When a manganese adatom on ruthenium (10-10) is calculated with DFT-PBEsol (remark: the same calculation in r2SCAN+rVV10 missed its lab check on barriers), the minimum activation energy for surface diffusion by hopping is 0.143 eV and the E_a for hopping along the second-fastest diffusion direction is 1.024 eV.